Zn5SeTe4 (R-3m); DFT-PBEsol; volume: 21.7 Å³ per atom
CaAgCl3 (P-31m); DFT-r2SCAN; volume: 26.5 Å³ per atom
YCoIn2 (Cmcm); DFT-r2SCAN; volume: 20.5 Å³ per atom
CoNi2Ga (P4/mmm), -3% axial strain in the [001] direction; r²SCAN+rVV10; volume: 11.2 Å³ per atom
KGaSnS4 (I-4), +1.5% biaxial strain in the (001) plane; rev-vdW-DF2; volume: 28.6 Å³ per atom
Sc2Fe3Ir (R-3m); DFT-r2SCAN (remark: doubtful); volume: 15.3 Å³ per atom
Ga3SeS2 (P-1); DFT (LDA); volume: 21.8 Å³ per atom
SbO (P-3m1); HSE06+D3(BJ); volume: 17.3 Å³ per atom